{"compound": "Li5Pd", "space_group": "P-62m", "system": "using the Mg5Pd cell parameters", "method": "r²SCAN", "remark": "without LO-TO splitting", "top zone-centre optical mode [cm-1]": 379}
{"compound": "TaMoSi", "space_group": "Cmcm", "method": "MACE-MPA-0 (machine-learned potential)", "lowest optical phonon frequency at Γ (imaginary shown as negative) [cm-1]": 74.42}
{"compound": "V2Fe", "space_group": "P-3m1", "method": "GGA-PBEsol", "K0 [GPa]": 242}
{"compound": "KBr2", "space_group": "C2/m", "system": "biaxially strained by +4.5% in the (100) plane", "method": "GGA-PBEsol", "distance from potassium to the furthest atom in its first coordination sphere [Å]": 3.426, "out-of-plane strain ε⊥ for the (100) orientation [%]": -7.011}
{"compound": "ordered Sc0.25In0.25Al0.5N", "space_group": "P-4m2", "method": "LMBJ", "hole eff. mass (directional harmonic avg.) [m_e]": 1.143}
{"compound": "LiF", "space_group": "P63/mmc", "method": "HSEsol+SOC", "theoretical bandgap [eV]": 9.9, "observed": "LiF (Fm-3m): band gap = 13.7 eV (single crystal, optical absorption)"}
{"compound": "Rb2NaRhI2Br4", "space_group": "C2/m", "method": "r²SCAN", "remark": "doubtful: the cell and its end members may not have kept one structure", "ΔE_mix vs. P-3m1 Rb2NaRhBr6 and P-3m1 Rb2NaRhI6 [meV/atom]": -2.930}
{"compound": "ordered In0.2Ga0.6Al0.2Sb", "space_group": "Imm2", "method": "HSE", "theoretical bandgap [eV]": 0.8}